r2SCAN run on Fe3Co2Ni (space group P4/mmm) finished: magnetic moment per atom = 2.18 Bohr magnetons per atom
PBEsol run on MoRu2Al (space group Fm-3m), on the lattice of NbRu2Al finished: bulk modulus B0 = 227 GPa
PBEsol run on orthorhombic BaAg2ZrTe4 (space group Cmm2), at p = 4 GPa finished: electron effective mass m* = 0.32 m_e
r2SCAN run on trigonal Mo2WSe9 (space group P-3m1) finished: cell volume per atom = 29.8 A^3/atom
PBE run on monoclinic SrBeS4 (space group P2_1/c) finished: density = 2.669 g cm⁻³, average nearest-neighbor distance = 2.284 Å, lattice parameter a = 9.159 Å, lattice parameter b = 5.589 Å, c = 5.582 Å, β (conventional cell) = 101.7 degrees
PW91 run on PtPdSe2S2, 2D slab, uniaxial ε = +0.5% along the shortest lattice translation (remark: doubtful) finished: ionization energy = 5.79 eV
rev-vdW-DF2 run on Sn2Ge2Se3Te (space group Pm), +1.12% shear strain between [010] and [001] finished: strain energy Es = 0.150 meV atom⁻¹, stress in shear = 0.160 GPa
PBE run on rhombohedral ZrTaGe2 (space group R-3m) (remark: without LO-TO splitting) finished: highest phonon wavenumber at q = 0 (without LO–TO splitting) = 243 cm-1